CoAlO3 (space group R3c), temperature: 800 / PET-MAD corrected by r2SCAN+U / difference between the largest and the smallest expansion along the cell's axes, from 300 K to 800 K, in dynamics under a potential corrected by DFT: 0.1 10⁻⁶/K